Simulation summary

Task: estimate the DFT-r2SCAN result for tetragonal Ba2 Cu4 Sb3 Sn1 (P-4m2).
Answer: nearest neighbours (Cu–Sb) 2.66 Å, nearest neighbours (Cu–Sn) 2.73 Å and nearest neighbours (Ba–Cu) 3.48 Å

Q: What does DFT-r2SCAN give for hexagonal Mn1 Nb4 S8 (P63/mmc)?
A: The bulk modulus is 67 GPa.

Q: What does DFT-r2SCAN give for tetragonal Al3 Co2 Ru1 (P4/mmm)?
A: The resistivity times mean free path along worst axis is 18.7 ×10⁻¹⁶ Ω m².

Task: estimate the r²SCAN+rVV10 shifted to the HSE06 gap result for C2H12F6N6Zr (P-1).
Answer: onset of direct absorption at 1 per μm 6.61 eV, calculated onset above band gap 0.04 eV, onset of direct absorption at 10 per μm 7.39 eV, direct absorption at 589 nm 0.00 per μm and efficiency of an ideal solar cell 0.5 μm thick by direct absorption 0.0 %

Task: estimate the r²SCAN+rVV10 shifted to the HSE06 gap result for SiOF2 (Pbcm).
Answer: refractive index at 589 nm (along a) 1.40, refractive index at 589 nm (along b) 1.41 and refractive index at 589 nm (along c) 1.42

Q: What does r²SCAN shifted to the HSE06 gap give for monoclinic Li1 O8 Se2 Tl1 (C2/m)?
A: The refractive index at 589 nm (along b) is 1.89, the refractive index at 589 nm (at 36° from a) is 1.89 and the refractive index at 589 nm (at 37° from c) is 1.93.

Q: What does DFT-HSE06 give for triclinic C14H28N2O4 (P-1)?
A: The calculated least direct gap is 4.02 eV and the calculated band gap with spin-orbit coupling is 4.01 eV.

Task: estimate the DFT-HSE06 result for tetragonal Ba1 Cu1 Nd2 O5 (P4/mbm) (remark: 4f levels left out).
Answer: calculated band gap 3.59 eV

Q: What does DFT-r2SCAN give for SrPd3Au2 (P6/mmm)?
A: The nearest neighbours (Pd–Au) is 2.75 Å and the nearest neighbours (Sr–Au) is 3.19 Å.

Q: What does DFT-r2SCAN give for MgO (P63/mmc)?
A: The electron density of states mass is 0.44 m_e, the effective density of conduction states at 300 K is 7.4e+18 per cm³, the distance to the next conduction band is 0.00 eV, the hole mass is 2.1 m_e, the hole density of states mass is 5.2 m_e and the effective density of valence states at 300 K is 2.9e+20 per cm³.

Task: estimate the DFT-r2SCAN result for tetragonal Co1 Mn4 V3 (P4/mmm).
Answer: interband ε2 (0.5 eV) 70, interband ε2 (0.75 eV) 49, interband ε2 (1 eV) 26, interband ε2 (1.25 eV) 21, interband ε2 (1.5 eV) 23 and interband ε2 (2 eV) 19

Q: What does DFT-r2SCAN give for Hf3ZrN (Pm-3m)?
A: The bulk modulus is 149 GPa.

Q: What does r²SCAN+U give for cubic K1 O6 U2 (F-43m)?
A: The magnetisation is 0.077 T.

Q: What does DFT-r2SCAN give for monoclinic Au1 Ni6 Zn2 (C2/m)?
A: The elastic constant (C44) is 97.7 GPa, the elastic constant (C55) is 61.1 GPa, the elastic constant (C66) is 97.9 GPa, the elastic constant (C15) is 29.9 GPa, the elastic constant (C25) is -4.8 GPa and the elastic constant (C35) is -23.5 GPa.

Q: What does r²SCAN+rVV10 give for monoclinic Br1 Cu1 Te2 (P21/c)?
A: The elastic constant (C11) is 63.9 GPa, the elastic constant (C12) is 22.6 GPa, the elastic constant (C13) is 12.9 GPa, the elastic constant (C22) is 25.7 GPa, the elastic constant (C23) is 14.6 GPa and the elastic constant (C33) is 30.1 GPa.

Q: What does r²SCAN+U+rVV10 give for rhombohedral Cl6 In2 Mn1 Sn1 (R-3)?
A: The mean Bader charge (Mn) is 1.46 e, the mean Bader charge (In) is 0.82 e, the mean Bader charge (Sn) is 1.36 e and the mean Bader charge (Cl) is -0.74 e.

Q: What does r²SCAN+rVV10 give for triclinic C13H12ClNO (P-1)?
A: The mean Bader charge (C) is 0.08 e, the mean Bader charge (H) is 0.14 e, the mean Bader charge (O) is -1.24 e, the mean Bader charge (N) is -1.20 e and the mean Bader charge (Cl) is -0.27 e.

Q: What does DFT-r2SCAN give for trigonal Cu1 Ni1 Sb2 (P-3m1)?
A: The interband ε2 (3 eV) is 12 and the interband ε2 (5 eV) is 7.8.

Q: What does DFT-r2SCAN give for triclinic Ag1 Au4 Pd1 (P-1)?
A: The states at Fermi level with spin-orbit coupling is 0.30 per eV per atom.

Q: What does DFT-r2SCAN give for monoclinic Co2 In5 Zr4 (P2/m)?
A: The electrons per atom (filled shells, In 5p) is 2.2 and the band centre from the Fermi level (filled shells, In 5p) is -2.83 eV.

Task: estimate the r²SCAN shifted to the HSE06 gap result for rhombohedral Cr6 Pd1 S8 (R-3).
Answer: refractive index at 589 nm (across c) 3.26 and refractive index at 589 nm (along c) 3.87

Q: What does r²SCAN+rVV10 give for orthorhombic Al1 Bi2 Cs2 Na1 (Ibam)?
A: The hole mass (along a) is 0.72 m_e, the hole mass (along c) is 1.3 m_e and the hole mass (along b) is 5.1 m_e.

Q: What does DFT-r2SCAN give for monoclinic La3 Ni4 Zn2 (C2/m)?
A: The mean Bader charge (La) is 1.22 e, the mean Bader charge (Ni) is -0.77 e and the mean Bader charge (Zn) is -0.29 e.

Q: What does DFT-r2SCAN give for MgIrSn3 (C2/m)?
A: The interband ε2 (0.5 eV) is 56, the interband ε2 (0.75 eV) is 44, the interband ε2 (1 eV) is 44, the interband ε2 (1.25 eV) is 34, the interband ε2 (1.5 eV) is 25 and the interband ε2 (2 eV) is 21.